Crystal  Space group  Case  Theory  Remark  Result
Ca2Zn2P3  C2/m, no. 12  hole carriers  r2SCAN+SOC  The undoped crystal's own electrons and holes change the coefficient by 10 μV/K or more up to 10¹⁸ per cm³ at 600 K and up to 10¹⁹ at 900 K, and the second set's often at heavier doping and lower temperature too. Those values hang on the gap, and on giving electrons and holes the same relaxation time. r2SCAN usually makes a gap too narrow. HSE06 gives these bands a gap of 0.98 eV  Seebeck coefficient at 300 K (doping 1e+18 per cm³) 486 μV/K; Seebeck coefficient at 300 K (doping 1e+19 per cm³) 289 μV/K; Seebeck coefficient at 300 K (doping 1e+20 per cm³) 110 μV/K; Seebeck coefficient at 300 K (doping 1e+21 per cm³) 11 μV/K
MgFeF5  C2/c, no. 15  -  r2SCAN+U  has imaginary modes  most imaginary phonon frequency -90 cm-1; highest phonon frequency 723 cm-1; highest longitudinal phonon frequency at gamma 723 cm-1
lanthanum gallate  I4/mcm, no. 140  conduction-band electrons  r2SCAN+SOC  -  Seebeck coefficient at 300 K (doping 1e+18 per cm³) -440 μV/K; Seebeck coefficient at 300 K (doping 1e+19 per cm³) -247 μV/K; Seebeck coefficient at 300 K (doping 1e+20 per cm³) -88 μV/K; Seebeck coefficient at 300 K (doping 1e+21 per cm³) -28 μV/K
sodium hexafluorotitanate  P321, no. 150  -  r2SCAN  -  vibrational free energy (50 K) 51 meV/atom; vibrational free energy (100 K) 48 meV/atom; vibrational free energy (200 K) 35 meV/atom; vibrational free energy (298 K) 13 meV/atom; vibrational free energy (600 K) -95 meV/atom; vibrational free energy (1000 K) -294 meV/atom
manganese metasilicate clinopyroxene  -  temperature: 300 K  r2SCAN+U  -  frequency below which heat is carried (50%) 59 cm-1; frequency below which heat is carried (90%) 289 cm-1
Cu2CrSe4  I-42m, no. 121  -  r2SCAN+rVV10 and r2SCAN  -  largest longitudinal e 0.05 C/m²; largest longitudinal d 2.5 pC/N; largest shear d 8.0 pC/N; size of hydrostatic d 0.0 pC/N; largest longitudinal g 24.0 mV m/N; largest thickness coupling k2 0.0 %
YMgGaS4  Imma, no. 74  -  r2SCAN  -  rms displacement along one axis at 298 K (Y) 0.093 Å; rms displacement along one axis at 298 K (Mg) 0.111 Å; rms displacement along one axis at 298 K (Ga) 0.088 Å; rms displacement along one axis at 298 K (S) 0.093 Å
HfTaN  P4/nmm, no. 129  -  r2SCAN  -  plasma energy 5.1 eV; root mean square Fermi speed 0.57 ×10⁶ m/s; states of both spins at Fermi level 0.43 per eV per atom; electron phonon coupling lambda 0.67; transport electron phonon coupling 0.68; phonon energy below which half of the transport coupling lies 16 meV
Sn(SeO3)2  P21/c  -  r2SCAN  -  strongest infrared line 716 cm-1; strongest infrared line's intensity 1599 km/mol; total infrared intensity 6026 km/mol; highest polar longitudinal frequency 895 cm-1
BiCr3(BO3)4  R32, no. 155  -  r2SCAN+U and HSE06  -  largest longitudinal e 0.24 C/m²; largest longitudinal d 2.0 pC/N; largest shear d 5.7 pC/N; size of hydrostatic d 0.0 pC/N; largest longitudinal g 20.2 mV m/N; largest thickness coupling k2 0.1 %
stannite CuZn2GaSe4  -  -  HSE06+SOC  -  undoped conductivity over relaxation time (a, 900 K) 9.9e-05 ×10¹⁸ per Ω m s; undoped conductivity over relaxation time (c, 900 K) 9.9e-05 ×10¹⁸ per Ω m s
CaV2O(PO4)2  Pnma, no. 62  temperature: 600 K  r2SCAN+U  -  lattice thermal conductivity 1.4 W/(m K); isotopically pure lattice thermal conductivity 1.4 W/(m K); lattice thermal conductivity in 100 nm grains 1.4 W/(m K); lattice thermal diffusivity 0.48 mm²/s; isochoric heat capacity 3.01 MJ/(m³ K); heat capacity weighted anharmonic linewidth percent of frequency 7.7